Computed values

1. HfZrO4 in Pc, Mn on Hf's site, polar orthorhombic phase, Hf and Zr in alternate (001) planes, charge 0, spin 3/2, about C1 symmetry, nucleus: O with 1 Mn at 2.05 Å, 2 Zr at 2.15 to 2.41 Å and 1 Hf at 2.29 Å, 2.05 Å from the atom with the most spin: r2SCAN on HSE06 geometries e²qQ/h for ¹⁷O -3.07 MHz, net unpaired spin inside the atomic Voronoi polyhedron -0.008 electrons